Calculated properties

Ti2Co3Ir (No. 166)
functional: r2SCAN-L
remark: doubtful: it includes the strain energy of another functional's geometry
ΔH_mix relative to TiCo2 (Fd-3m) and TiIr2 (Fd-3m): -42.16 meV/atom